Computed values

Formula  Symmetry  System  Method  Remark  Result
Cu<sub>3</sub>AsS<sub>4</sub>  P-43m  -  HSE06 hybrid DFT  -  density of states N(E) averaged over approximately E<sub>F</sub> ± 0.4 eV 0.149 states/eV per atom
Zr4Co4NiPd  Pmmm  1 + 1 superlattice  DFT-LDA  -  density of states N(E) averaged over approximately E<sub>F</sub> ± 0.4 eV 1.062 states/eV per atom
ordered Hf<sub>0.5</sub>Zr<sub>0.5</sub>Ge<sub>2</sub>  Amm2  1 + 1 superlattice  MS2  -  density of states N(E) averaged over approximately E<sub>F</sub> ± 0.4 eV 0.296 states/eV per atom
VCrW<sub>6</sub>  Pmmn  2 + 2 superlattice  r2SCAN meta-GGA  -  density of states N(E) averaged over approximately E<sub>F</sub> ± 0.4 eV 0.465 states/eV per atom
CsCl-type RhIn  Pm-3m  -  DFT (PBEsol)  -  density of states N(E) averaged over approximately E<sub>F</sub> ± 0.4 eV 0.509 states/eV per atom
TaMoC<sub>2</sub>  P-6m2  2 + 2 superlattice  optB88-vdW  -  density of states N(E) averaged over approximately E<sub>F</sub> ± 0.4 eV 0.487 states/eV per atom
Ta2NbMo3  R-3m  -  MVS  -  density of states N(E) averaged over approximately E<sub>F</sub> ± 0.4 eV 0.659 states/eV per atom
CaLaSe<sub>2</sub>  P4/mmm  -  WC  -  density of states N(E) averaged over approximately E<sub>F</sub> ± 0.4 eV 0.362 states/eV per atom
V2SiGeO4  R-3m  2 + 2 superlattice  DFT (PBEsol)  doubtful: it relaxed to a cell whose proportions differ from the given one's by over 8%  density of states N(E) averaged over approximately E<sub>F</sub> ± 0.4 eV 0.568 states/eV per atom; spin polarisation near the Fermi level 2.46 %; highest spin magnetic moment among all atomic sites 0.300 Bohr magnetons
Mg<sub>4</sub>Ta<sub>2</sub>Pd<sub>3</sub>Pt<sub>3</sub>  P4/mmm  1 + 1 superlattice  r²SCAN+SOC  -  density of states N(E) averaged over approximately E<sub>F</sub> ± 0.4 eV 0.426 states/eV per atom
CoSiGe  P4/mbm  1 + 1 superlattice  mBEEF  -  density of states N(E) averaged over approximately E<sub>F</sub> ± 0.4 eV 0.369 states/eV per atom
Pu<sub>2</sub>Ir<sub>3</sub>Rh<sub>3</sub>B<sub>4</sub>  P6/mmm  1 + 1 superlattice  HISS  -  density of states N(E) averaged over approximately E<sub>F</sub> ± 0.4 eV 0.260 states/eV per atom; spin polarisation near the Fermi level 45.82 %; highest spin magnetic moment among all atomic sites 5.178 Bohr magnetons
CdHfPd<sub>2</sub>  Fm-3m  -  r2SCAN meta-GGA  -  density of states N(E) averaged over approximately E<sub>F</sub> ± 0.4 eV 0.542 states/eV per atom
Zr<sub>2</sub>Ta<sub>2</sub>FeCo  P422  2 + 2 superlattice  DFT (PBEsol)  -  density of states N(E) averaged over approximately E<sub>F</sub> ± 0.4 eV 1.181 states/eV per atom
silver indium sulfide  R-3m  -  DFT-LDA  doubtful: the average over energy may be far from the value at the Fermi level itself, and can even change the other way  density of states N(E) averaged over approximately E<sub>F</sub> ± 0.4 eV 0.261 states/eV per atom
Ti<sub>6</sub>O  P-31m  -  r2SCAN meta-GGA  -  density of states N(E) averaged over approximately E<sub>F</sub> ± 0.4 eV 0.773 states/eV per atom
CdTiGa<sub>2</sub>  P4/mmm  -  rev-vdW-DF2  -  density of states N(E) averaged over approximately E<sub>F</sub> ± 0.4 eV 0.407 states/eV per atom
TaNb<sub>2</sub>SiGe  Pmc2<sub>1</sub>  4 + 4 superlattice  r2SCAN meta-GGA  -  density of states N(E) averaged over approximately E<sub>F</sub> ± 0.4 eV 0.505 states/eV per atom
ZrTaSeTe3  P3m1  -  r2SCAN meta-GGA  -  density of states N(E) averaged over approximately E<sub>F</sub> ± 0.4 eV 0.414 states/eV per atom
Mn<sub>5</sub>Fe  Cmmm  -  r2SCAN meta-GGA  doubtful: the run may have ended in a false, metastable or unconverged electronic or spin state  density of states N(E) averaged over approximately E<sub>F</sub> ± 0.4 eV 0.673 states/eV per atom; spin polarisation near the Fermi level 2.81 %; highest spin magnetic moment among all atomic sites 3.569 Bohr magnetons
TaNb2WGa2  P4mm  1 + 1 superlattice  r2SCAN meta-GGA  -  density of states N(E) averaged over approximately E<sub>F</sub> ± 0.4 eV 0.617 states/eV per atom
Pt<sub>2</sub>Pd<sub>2</sub>Ni<sub>2</sub>AlGa  Pmmm  1 + 1 superlattice  OFR2  -  density of states N(E) averaged over approximately E<sub>F</sub> ± 0.4 eV 0.748 states/eV per atom; spin polarisation near the Fermi level -29.81 %; highest spin magnetic moment among all atomic sites 0.502 Bohr magnetons
CrFeIr<sub>6</sub>  Pmma  2 + 2 superlattice  DFT (PBEsol)  not the ground state  density of states N(E) averaged over approximately E<sub>F</sub> ± 0.4 eV 0.987 states/eV per atom; spin polarisation near the Fermi level 10.53 %; highest spin magnetic moment among all atomic sites 2.579 Bohr magnetons; orbital moment of the most magnetic element 0.115 Bohr magnetons
PtAlIn  P4/nmm  1 + 1 superlattice  DFT (PBEsol)  -  density of states N(E) averaged over approximately E<sub>F</sub> ± 0.4 eV 0.381 states/eV per atom; Voigt–Reuss–Hill shear modulus 34.37 GPa; modulus of elasticity (Hill average) 94.24 GPa; isotropic Poisson ratio (VRH) 0.371; polycrystalline longitudinal elastic wave velocity v<sub>l</sub> 4.161 km/s; polycrystalline shear wave velocity 1.883 km/s
Pt2B  P4/mmm  -  LDA (VWN)  -  density of states N(E) averaged over approximately E<sub>F</sub> ± 0.4 eV 0.292 states/eV per atom
TiTaRuCo3  R3m  -  BEEF-vdW  -  density of states N(E) averaged over approximately E<sub>F</sub> ± 0.4 eV 1.421 states/eV per atom
SrGa3Al  I4mm  -  mBEEF  -  density of states N(E) averaged over approximately E<sub>F</sub> ± 0.4 eV 0.233 states/eV per atom
Hf<sub>4</sub>PdCu  Cmmm  -  DFT (PBEsol)  -  density of states N(E) averaged over approximately E<sub>F</sub> ± 0.4 eV 0.633 states/eV per atom
Sr<sub>2</sub>Ni<sub>2</sub>Cu<sub>2</sub>SiGe  P3m1  2 + 2 superlattice  DFT (PBEsol)  doubtful: differences from other cells or methods may come from unequal k-meshes, smearings or other settings  density of states N(E) averaged over approximately E<sub>F</sub> ± 0.4 eV 0.490 states/eV per atom
Ta<sub>3</sub>Au  P4/mmm  -  BEEF-vdW  -  density of states N(E) averaged over approximately E<sub>F</sub> ± 0.4 eV 0.908 states/eV per atom
Zr<sub>4</sub>CuZnGa<sub>2</sub>  R-3m  -  SCAN  -  density of states N(E) averaged over approximately E<sub>F</sub> ± 0.4 eV 0.632 states/eV per atom
NbMoS<sub>4</sub>  R-3m  1 + 1 superlattice  r2SCAN meta-GGA  -  density of states N(E) averaged over approximately E<sub>F</sub> ± 0.4 eV 0.460 states/eV per atom